Calculated properties

Calculations on Ru2TaSn (space group I4/mmm) with r²SCAN yield an enthalpy of formation of -0.35 eV per atom.

With r²SCAN, we obtain for Ca4Rh3C5 (space group C2/m) an enthalpy of formation of -0.29 eV per atom.

With r²SCAN, we obtain for MgPd6Ga5 (space group Cmmm) an enthalpy of formation of -0.62 eV per atom.

With r²SCAN, we obtain for Y2TiCo16 (space group R3m) an enthalpy of formation of -0.11 eV per atom.

With r²SCAN+rVV10, we obtain for C5H6AuCl2N11 (space group P-1) an enthalpy of formation of 0.24 eV per atom.

With r²SCAN, we obtain for V6MnGa (space group Amm2) an enthalpy of formation of -0.11 eV per atom.

Calculations on Eu2Os3B5 (space group C2) with r²SCAN yield an enthalpy of formation of -0.47 eV per atom.

Calculations on Ba3Pd4Bi2Sb2 (space group P-3m1) with r²SCAN+rVV10 yield an enthalpy of formation of -0.78 eV per atom.